r2SCAN meta-GGA gives WHf3C4 (P63/mmc, #194) (substrate: GaN(0001)) a strain at the best simple match to GaN(0001) of 0.7 %, a strain at the best match to GaN(0001) that keeps its symmetry of 0.7 %, a strain at the best simple match to GaN(0001) that keeps its symmetry of 0.7 % and a smallest cell that fits GaN(0001) within 2% of 9 Å².